DFT (r2SCAN) gives Magnéli phase V<sub>5</sub>O<sub>9</sub> (10-1) a work function of 4.90 eV.
r²SCAN+U predicts that LiFeOF<sub>2</sub> (C2/c) has a bulk modulus of 83 GPa.
DFT (r2SCAN) predicts that DyCuSn (P6<sub>3</sub>mc) has a density of 8.96 g/cm³, an energy above competing phases of -84 meV/atom and a states at Fermi level of 0.12 per eV per atom.
hybrid DFT (HSE06) predicts that ZnAl<sub>2</sub>Se<sub>2</sub>S<sub>2</sub> (C2) has a calculated least direct gap of 3.59 eV.
DFT (r2SCAN) predicts that Mg2SeS (R-3m) has a volume of 19.0 Å³/atom.
DFT (r2SCAN) predicts that CeHf7O16 (P1) has a formation energy of -3.75 eV/atom.
r²SCAN+U+rVV10 predicts that ScMoO<sub>2</sub> (C2/c) has a net magnetic moment of 0.00 μB/atom.
r²SCAN+DMFT at 600 K with a fixed double counting gives TiNb<sub>2</sub>C<sub>2</sub> (C2/c) a magnetic ions' share of the states at the poorer edge of the gap by DMFT, taken as 0 if there is no gap or a wide band sets it of 0.00 %.